Simulation summary

B2 MgLa [Pm-3m], biaxial ε∥ = -3%, (001) plane; PET-OMAD-S (machine-learned potential); lowest optical phonon at the zone centre (negative if imaginary) 190.0 cm⁻¹